Computed values

O vacancy with added F near the interface of amorphous Al2O3 on β-Ga2O3(-201), distance from interface 1 into the amorphous Al2O3: 1.1 Å by HSE06 (remark: one site in one model; not checked against measurements) => binding energy (positive if bound) relative to interstitial F 5.2 Å into the amorphous Al2O3 (Fermi level at the CBM of β-Ga2O3) 2.52 eV